Calculated properties

Formula	Space group	Case	Theory	Remark	Result
gas-phase dissociative ionization e⁻ + Ti(NH2)3(NMe2) → Ti(NH2)3 + NMe2⁺ (rearranged) + 2 e⁻	-	-	CCSD(T)//ωB97X-D3(BJ)	not checked against measurements	0 K thermochemical threshold energy 9.20 eV
alpha-Al₂O₃	R3̄c	C replacing Al complexed with Y replacing Al, charge +2, spin 1/2, about C1 symmetry, nucleus: Al with 6 O at 1.81 to 2.01 Å, 2.01 Å from the atom with the most spin	r²SCAN on HSE06 geometries	the isotropic part lacks core polarization	isotropic component of the aluminum-27 hyperfine interaction -12.3 MHz; ²⁷Al dipolar hyperfine coupling b (A∥ = a_iso + 2b) 0.56 MHz
hydroxyl-covered monoclinic HfO₂(001) with a bridging OH density of 7.6 × 10¹⁴ cm⁻²	-	Cl atom (bonded to Hf of the surface; accepting an H bond from O) of reacted HCl (split into Cl (on Hf) and H (on O)), at a coverage of 0.95/nm²	HSE06 ΔSCF on r²SCAN+rVV10 geometries	not checked against measurements; other products may be lower	Cl 2p3/2 binding energy shift relative to Cl bonded to H in gas-phase HCl -4.26 eV
reactant complex of the gas-phase abstraction Ru(PhEt)(chd) + F → Ru(cyclo[C(CH2CH2)CHCHCHCHCH])(chd) + HF	-	doublet; PhEt: ethylbenzene, chd: 1,3-cyclohexadiene	ωB97X-D3(BJ)	-	ΔS with respect to the free reactants at 298 K and 1 bar -94.0 J/(mol K); r(Ru–F) for the extra bond linking the two reactants 1.95 Å; Mayer bond order for the additional inter-reactant Ru-F bond 0.59; total Hirshfeld charge of the reactant 1 fragment 0.38 e; α minus β electron population on the first reactant's atoms 0.94
CoSi	P213	Cl migration by the interstitial mechanism	DFT (r2SCAN)	not checked against measurements; the small cell strains the interstitial, raising its energy; the small cell strains the saddle, raising its energy; an unconverged hop may be higher; a lower path may have been missed	activation barrier for 3D migration neglecting zero-point vibrational energy 0.68 eV; activation barrier for 3D migration including zero-point vibrational energy 0.66 eV
surface decomposition of Ni(CH₂CHCH₂)₂* to Ni(CH₂CHCH₂)(CH₂CHCH)* + H* on the Al termination of Ni₂Al₃(101̄1)	-	-	harmonic transition-state theory on optB88-vdW//rev-vdW-DF2	the same calculation in rev-vdW-DF2 missed its lab check on barriers	log10(kf/s⁻¹) at 200 °C 5.7; log10(kf/s⁻¹) at 300 °C 6.9; log10(kf/s⁻¹) at 400 °C 7.8; log10 kb (s⁻¹ per site, unit coverages) at 300 °C 1.0; log10 of the reaction probability per incident gas molecule at 300 °C 0.0
F on O's site in amorphous InGaZnO4 (cooled at 270 K/ps)	-	at an O site originally bonded to Ga at 1.90 Å, Ga at 2.04 Å, In at 2.12 Å, In at 2.30 Å	HSE06 (relaxed in HSE06)	a learned potential made the glass; not checked against measurements; one site in one model; includes a lasting rearrangement of the glass	Fermi level, counted upwards from the conduction band minimum, at which the ion takes two electrons and parts into a neutral O vacancy and a distant ion (charge +1) 0.69 eV
tausonite (SrTiO₃)	-	Co replacing Ti	hybrid DFT (HSE06)	-	Δr(Co) from the lattice site, q = +3 0.24 Å
reaction ScCp3(g) + 1/2 Si3H8(g) → ScSi(s) + 1/2 cyclo[CH(SiH3)CHCHCHCH](g) + 5/2 CpH(g)	-	-	CCSD(T) with measured sublimation enthalpies and rev-vdW-DF2's formation energy of the solid	-	reaction enthalpy at 298 K 1.50 eV
In-Zn-O in the amorphous phase (In:Zn at. ratio 1:5)	-	H atom (of a hydroxyl; nearest O at 0.994 and 1.62 Å; its O has Zn at 1.92 Å (which has 4 O), Zn at 1.93 Å (3 O)) at interstitial H (charge -1; as a hydroxyl; nearest metals Zn at 2.5 Å, Zn at 2.5 Å, Zn at 2.5 Å, Zn at 2.6 Å and Zn at 3.1 Å)	DFT (r2SCAN)	such values missed their lab check, which had only other elements; a learned potential made the glass; it may ionize in a larger cell; metals trap two of the electrons, and in HSE06 such forms are almost never as stable as charge +1	electric quadrupole coupling constant C_Q of the ²H nucleus 0.202 MHz; quadrupolar asymmetry parameter ηQ 0.09
the gas-phase abstraction Co(tmeda)Cl2 + Cl → Co(CH3N(CH3)CH2CHN(CH3)CH3)Cl2 + HCl	-	tmeda: tetramethylethylenediamine	PW6B95-D3(BJ)//ωB97X-D3(BJ)	the same calculation in ωB97M-V missed its lab check on transition metals' reaction enthalpies; spin-contaminated	ΔH of reaction at 298 K -56.0 kJ mol⁻¹
Si₂N₂O	Cmc2₁	Al replacing Si complexed with Al replacing Si, charge +1, spin 3/2, about C1 symmetry, nucleus: Al with 1 O at 1.67 Å and 3 N at 1.79 to 1.89 Å, part of the defect, 1.88 Å from the atom with the most spin	hybrid DFT (HSE06)	the isotropic part lacks core polarization	isotropic component of the aluminum-27 hyperfine interaction -15.8 MHz; ²⁷Al dipolar hyperfine coupling b (A∥ = a_iso + 2b) 0.37 MHz
aqueous half-reaction [Ru(HO₂)₂(H₂O)₄]²⁺ + e⁻ ⇌ [Ru(HO₂)₂(H₂O)₄]⁺	-	ligand, in any protonation state: peroxide	r²SCAN-D4/SMD//B3LYP-D4 with no outer waters and a literature proton hydration energy	the same calculation in ωB97M-V/SMD missed its lab check; the method's mean absolute error on like measurements is 0.26 V; a ligand is largely a radical, so the oxidation state is only formal	standard electrode potential relative to the standard hydrogen electrode (SHE) 1.00 V
aniline adsorbed on amorphous Ta2O5 with 4.7 OH per nm²	-	coverage 0.79 per nm², intact	HSE06-D3//r²SCAN+rVV10	not checked against measurements; one small patch, and a learned potential made the glass; the surface is metastable, as it has a lower form	E_slab+ads − E_slab − E_ads,free -1.50 eV
In-Ga-O in the amorphous phase (In:Ga at. ratio 1:2)	-	Ga atom (bonded to 5 O; 3.83 Å from the defect) at an O vacancy (charge 0; the missing O was bonded to 1 In and 3 Ga; nearest metals Ga at 1.6 Å, Ga at 1.7 Å, Ga at 2.3 Å, In at 2.7 Å and Ga at 3.2 Å)	DFT (r2SCAN)	such values missed their lab check; a learned potential made the glass	C_Q(⁷¹Ga) -19.7 MHz; quadrupolar asymmetry parameter ηQ 0.49
the reaction (CH3)2NNH2* → CH3N(CH2)NH2* + H* on Ru(0001) precovered with 2.5 acac per nm²	-	1.59 nm² cell, acac: acetylacetonate	r²SCAN+rVV10//rev-vdW-DF2	the same calculation in rev-vdW-DF2 missed its lab check on clean surfaces' barriers; the clean surface's cell may differ in width	coverage-induced shift of the transition-state energy from its clean-surface value, both relative to the gas phase 0.66 eV
cubic In₂O₃	-	Os replacing In, on In bonded to 6 O at 2.19 Å on average, magnetization 2 μB per cell at charge +3 and 3 μB per cell at charge +2, not the lowest-energy form at charge +2	HISS	from an extrapolated curve; such barriers missed their lab check, and real ones can be far lower	classical electron trapping barrier from configuration-coordinate potential energy curves, defect charge +3 before capture 0.21 eV
amorphous In-Ga-Zn oxide (In:Ga:Zn = 1:3:2)	-	O atom (bonded to 2 Ga and 1 Zn; 2.77 Å from the defect) at interstitial H (charge +1; as a hydroxyl; nearest metals Ga at 2.4 Å, In at 2.6 Å, Ga at 2.7 Å, Zn at 2.9 Å and Ga at 3.2 Å)	DFT (r2SCAN)	such values missed their lab check; a learned potential made the glass; the sign means little, as η is near 1	oxygen-17 quadrupolar coupling C_Q -4.50 MHz; quadrupolar asymmetry parameter ηQ 0.94
gaseous Mo(C4H6)	-	name: (butadiene)molybdenum	binary-encounter-Bethe (BEB) theory on G0W0 levels//ωB97X-D3(BJ)	not checked against measurements; a ground state's spin is unsure	maximum total ionisation cross section by electron impact 20.1 Å²; electron ionization (EI) cross-section peak energy 63 eV
GaP	-	Te replacing P complexed with a vacancy on the P sublattice, charge +1, spin 1/2, about C1 symmetry, nucleus: P with 4 Ga at 2.35 to 2.43 Å, 5.78 Å from the atom with the most spin	DD-PBE0 on HSE06 geometries	this charge is never the stable one	∫(ρ↑ − ρ↓) dV over the atom's Voronoi cell 0.027 electrons
thermal ALD of CoSi₂ with CoCp(CO)2 as the cobalt precursor, followed by SiH₄ and finally H₂, on the Co/Si termination of CoSi₂(110)	-	doses: 10 Pa for 2 s then 100 Pa for 10 s then 100 Pa for 10 s, with 5 s purges	a mean-field microkinetic model on r²SCAN+rVV10//rev-vdW-DF2 (worse than guessing on published processes)	this model missed its lab check; the precursor already loosens a ligand as it lands; the model has no sink for the precursor's carbon, so any that stays limits growth; self-limited growth, with solid SiC favoured	net Co GPC at 400 °C 0.17 atoms/nm²; net Si GPC at 400 °C 0.33 atoms/nm²
Si-site C complexed with H in the vicinity of the interface between SiO₂ and basal-plane 4H-SiC	-	1.4 Å from the SiO₂/4H-SiC(0001̄) C-face interface (interface 2), on the 4H-SiC side	DFT (r2SCAN)	one site in one model; a metastable level in HSE06; includes a wider rearrangement of the stack; its depth differs with its charge; the same calculation in HSE06 missed its lab check	(+3/+2) charge transition level above the VBM of 4H-SiC 0.76 eV
amorphous In-Ga-Zn-O (In:Ga:Zn = 1:1:2)	-	O atom (bonded to 1 Ga and 2 Zn at 1.82 to 1.93 Å), defect-free, melt-quenched sample 7	DFT (r2SCAN)	such values missed their lab check; a learned potential made the glass	oxygen-17 quadrupolar coupling C_Q 5.19 MHz; quadrupolar asymmetry parameter ηQ 0.28
gas-phase oxidative addition of H₂S to Ni(CO)₃ to form NiH(SH)(CO)₃	-	-	PW6B95-D3(BJ)//ωB97X-D3(BJ)	the same calculation in ωB97M-V missed its lab check on transition metals' reaction enthalpies; a species has a lower, rearranged form	ΔH of reaction at 298 K 50.7 kJ mol⁻¹
zircon (ZrSiO₄)	-	N replacing O complexed with a vacancy on the O sublattice, charge +2, spin 1/2, about Cs symmetry, nucleus: O with 1 Si at 1.63 Å and 2 Zr at 2.15 to 2.29 Å, 2.89 Å from the atom with the most spin, mean of 2 alike	PBEsol on HSE06 geometries	-	isotropic hyperfine parameter a for ¹⁷O -1.13 MHz; axial component of the ¹⁷O hyperfine tensor, (A∥ − A_iso)/2 -2.83 MHz; nuclear quadrupole coupling constant of ¹⁷O -2.69 MHz; ∫(ρ↑ − ρ↓) dV over the atom's Voronoi cell 0.016 electrons
scission of the silicon–oxygen bond of Si(OH)₃-OC₂H₅, a cluster model of deposited SiO₂, by HF in water	-	explicit solvation by 3 further H2O, 1 mol dm⁻³ etchant, by an associative mechanism	ωB97M-V/C-PCM//B3LYP-D4	this method missed its lab check	free energy of the pre-reaction complex with respect to the isolated reactants at 25 °C 17.1 kJ mol⁻¹; ΔG‡(TS1) vs. separated reactants (Si–F formation, 25 °C) 71.4 kJ mol⁻¹; ΔG of the first intermediate (adduct) vs. separated reactants at 25 °C 55.8 kJ mol⁻¹; G(INT2, adduct) − G(separated reactants) at 25 °C 17.6 kJ mol⁻¹; Gibbs free energy of TS3 (Si-O bond cleavage) relative to the separated reactants at 25 °C 23.1 kJ mol⁻¹; relative Gibbs energy of the post-reaction complex (25 °C, separated reactants as zero) -5.5 kJ mol⁻¹
O₂Si≡Si• centre near the SiO₂/Si(111) interface	-	1.4 Å into the amorphous SiO2 from interface 1, total charge 0, reaction: Si• + HCl → Si-Cl + H	r²SCAN + transition-state theory with a kT/h prefactor	one path at one site in one model; the released atom ends up bonded, not free; more than one step, with one saddle converged; not checked against measurements	log10 kr (s⁻¹, ZPE-corrected, T = 125 °C) -4.0; log10 kr (s⁻¹, ZPE-corrected, T = 400 °C) 3.2
Ga-Zn-O in the amorphous phase (Ga:Zn at. ratio 1:5)	-	Zn atom (bonded to 4 O; 3.38 Å from the defect) at an O vacancy (charge +2; the missing O was bonded to 2 Ga and 1 Zn; nearest metals Ga at 2.1 Å, Zn at 2.6 Å, Zn at 3.0 Å, Ga at 3.3 Å and Zn at 3.4 Å)	DFT (r2SCAN)	not checked against measurements; a learned potential made the glass; without the cell's charged background, about 0.2 eV higher per unit of positive charge; with the core hole its sign may differ	Zn 1s BE shift (initial state only) vs. mean Zn BE of the defect-free film 0.18 eV; defect-induced initial-state shift in the Zn 1s binding energy of the same atom 0.03 eV
SiHCl₃ adsorbed on an α-cristobalite SiO₂(101) slab carrying 4.9 F per nm²	-	molecular adsorption, coverage 0.61 nm⁻²	rev-vdW-DF2//r²SCAN+rVV10	not checked against measurements	E_slab+ads − E_slab − E_ads,free -0.30 eV
diamond cubic Si	Fd-3m	Au on Si's site next to interstitial Si, net spin 0 μB at charge +1 and 1 μB at charge 0	DD-r²SCAN	it has rearranged away from the named sites; one charge is never the lowest (negative U)	total mass-weighted distortion ΔQ (+1/0) 16.39 amu^½ Å; largest atomic displacement between the +1 and 0 charge states 1.14 Å
amorphous In-Ga-Zn-O (In:Ga:Zn = 1:3:6)	-	O atom (neighbours Ga at 1.83 Å (which has 4 O), Zn at 1.89 Å (4 O), In at 2.08 Å (3 O); 3.51 Å from the defect) at an O vacancy holding one H (charge 0; as H on metal; the missing O was bonded to 4 Zn; nearest metals Zn at 1.8 Å, Zn at 2.2 Å, Zn at 2.8 Å, Zn at 2.9 Å and In at 3.4 Å)	HSE06 on r²SCAN geometries	not checked against measurements; a learned potential made the glass; it may ionize in a larger cell; this form is never the stable one in HSE06	¹⁷O a_iso -103 MHz; principal value of A(¹⁷O) with the smallest magnitude -91.0 MHz; ¹⁷O hyperfine coupling Ayy (intermediate-magnitude principal value) -91.0 MHz; ¹⁷O HFC tensor principal value of greatest magnitude -128 MHz
cubic diamond (Fd-3m) with 3.12% substitution of C by Ge (dopant density 5.5×10²¹ cm⁻³)	-	neutral dopants in a periodic supercell, undoped r2SCAN lattice parameters	DFT (r2SCAN)	-	direction-averaged linear strain of the lattice at zero stress 2.096 %; doping-induced linear strain coefficient β (ε = βN) 3.78 Å3